| formula | space group | case | method | remark | result |
|---|---|---|---|---|---|
| NiPt3Si8 | Pm-3m | - | MACE-MPA-0 (machine-learned potential) | - | shear modulus (Hill average) 28.75 GPa; Young's modulus (Hill average) 80.93 GPa; elastic constant C11 193.7 GPa; elastic constant C12 121.9 GPa; elastic constant C44 24.76 GPa; Poisson's ratio (Hill average) 0.407 |
| SeS | P1, no. 1 | ε_biax = +1.5% in the (010) plane | HSEsol | - | computed band gap 2.52 eV |
| Sc2Se3 | Fddd, no. 70 | - | PET-MAD-S 1.6 (machine-learned potential) | - | formation energy -1.98 eV per atom |
| Sn2SiC3 | Imm2, no. 44 | - | DFT (r2SCAN) | doubtful | mean electron effective mass 0.30 electron masses |
| TiB3 | C2/m, no. 12 | - | r2SCAN+rVV10 | - | volume 8.5 Å³ per atom |
| MgPt2Ni | Cmmm | - | DFT (r2SCAN) | - | net magnetic moment 0.28 μB per atom |
| GaAl2P2Sb | Imm2 | - | DFT (PBEsol) | - | formation energy -0.33 eV per atom |
| TiPtS3Se | P3m1 | -0.8% biaxial strain in the (0001) plane | r2SCAN+D3(BJ) | without LO-TO splitting | highest zone-center phonon frequency 370 cm⁻¹ |
| HgPbS2 | Cm | - | DFT (r2SCAN) | without LO-TO splitting | highest zone-center phonon frequency 286 cm⁻¹ |
| Hf4LiCu | Cmmm | - | DFT-LDA | - | density of states within about 0.2 eV of the Fermi level 0.576 states/eV per atom |
| CdTiBr6 | R-3, no. 148 | - | DFT (PBEsol) | - | lowest optical phonon at the zone centre (negative if imaginary) 37.34 cm⁻¹; mean electronic relative permittivity 7.266; long-wavelength refractive index (mean over directions) 2.696 |
| Cd2HgZn2S5 | R3m | - | MACE-MPA-0 (machine-learned potential) | - | volume 23.9 Å³ per atom |
| RuCo2Ni2 | C2/m, no. 12 | - | DFT (r2SCAN) | - | lattice constant a 4.398 Å; lattice constant b 2.533 Å; lattice constant c 10.34 Å; density 9.797 g/cm³; mean distance to the nearest neighbour 2.480 Å; mean distance from Ru to its 12 nearest neighbours 2.558 Å |
| Cd3Mg2SSe4 | R3m | - | SevenNet-l3i5 (machine-learned potential) | - | volume 28.0 Å³ per atom |
| Sn3GeSi | R3m | - | DFT (r2SCAN) | - | formation energy 0.10 eV per atom |
| CaAu2GaAl | I-4m2, no. 119 | lattice fixed to that of CaZn2GaAl | DFT (r2SCAN) | - | resistivity times mean free path, ρλ (along c) 12.97 10⁻¹⁶ Ω m² |